We ran r2SCAN with semicore states on the 24 Ga atoms in underdense amorphous InGaZnO4 of density 4.75 g/cm³ (defect-free quenched configuration #3) (remark: such values missed their lab check; a learned potential made the glass) and found that its average magnitude of the ⁷¹Ga quadrupole coupling constant C_Q over all Ga atoms is 17.7 MHz and its ⟨abs(C_Q)⟩ of ⁷¹Ga over the 23 sites with 4 Ga–O bonds each is 17.8 MHz.
We ran LAK on r2SCAN geometries on the 18 Ga atoms in amorphous In-Ga-Zn oxide (In:Ga:Zn = 2:1:1) (defect-free, quenched sample 3) (remark: such values missed their lab check; a learned potential made the glass) and found that its average magnitude of the ⁷¹Ga quadrupole coupling constant C_Q over all Ga atoms is 15.4 MHz, its ⟨abs(C_Q)⟩ of ⁷¹Ga over the 12 sites with 4 Ga–O bonds each is 16.0 MHz and its ⟨abs(C_Q)⟩ of ⁷¹Ga over the 5 sites with 5 Ga–O bonds each is 14.9 MHz.
We ran DFT (r2SCAN) on the 12 Ga atoms in amorphous In-Ga-Zn oxide (In:Ga:Zn = 1:1:4) (defect-free, quenched sample 2) (remark: such values missed their lab check; a learned potential made the glass) and found that its average magnitude of the ⁷¹Ga quadrupole coupling constant C_Q over all Ga atoms is 15.2 MHz and its ⟨abs(C_Q)⟩ of ⁷¹Ga over the 11 sites with 4 Ga–O bonds each is 14.9 MHz.
When the 48 Ga atoms in amorphous In-Ga-Zn oxide (In:Ga:Zn = 1:4:1) (defect-free, quenched sample 2) is calculated with HSE06 on r2SCAN geometries (remark: such values missed their lab check; a learned potential made the glass), the average magnitude of the ⁷¹Ga quadrupole coupling constant C_Q over all Ga atoms is 16.6 MHz, the ⟨abs(C_Q)⟩ of ⁷¹Ga over the 28 sites with 4 Ga–O bonds each is 17.8 MHz, the ⟨abs(C_Q)⟩ of ⁷¹Ga over the 16 sites with 5 Ga–O bonds each is 15.1 MHz and the ⟨abs(C_Q)⟩ of ⁷¹Ga over the 4 sites with 6 Ga–O bonds each is 13.5 MHz.